hafnium titanate in P-42_1m, #113, (100) face, thickness t = 4.7 Å / AM05 (remark: doubtful: it includes the strain energy of another functional's geometry) / surface energy σ: 0.94 J/m²
TiNbRu2 in Fm-3m, #225, (110) face, thickness t = 6.6 Å / DFT-PBEsol / surface energy σ: 2.45 J/m²